Simulation summary

At the r2SCAN level, AgAu$_{4}$Zn$_{2}$ (space group I4/mmm) shows an ε$_{2}$^inter(0.5 eV) of 62, an ε$_{2}$^inter(0.75 eV) of 83, an ε$_{2}$^inter(1 eV) of 61, an ε$_{2}$^inter(1.25 eV) of 34, an ε$_{2}$^inter(1.5 eV) of 21 and an ε$_{2}$^inter(2 eV) of 9.2. According to r2SCAN+SOC, CoFe$_{3}$ (space group P$\bar{1}$) has a magnetic anisotropy constant K of 0.18 MJ/m³, a MCA energy of 0.013 meV per magnetic atom, an anisotropy field of 0.18 T, a hardness parameter κ of 0.19, a BH_max limit of 338 kJ/m³ and a μ₀M_spin of 2.50 T. Experimentally, CoFe3 (phase not stated) has a saturation magnetisation of 2.504 T (298 K). At the r2SCAN level, Ba$_{2}$FO$_{3}$Sc (space group I4mm) shows a G-modulus of 46.1 GPa, a modulus of elasticity in tension of 119 GPa, a transverse contraction ratio of 0.29, a ρ of 5.52 g/cm³, a K of 94.3 GPa and a universal anisotropy of 0.34. According to r2SCAN, GdO$_{2}$Y (space group R$\bar{3}$m) has a real permittivity ε′ at 633 nm of -2.0 and an ε″(633 nm) of 7.3.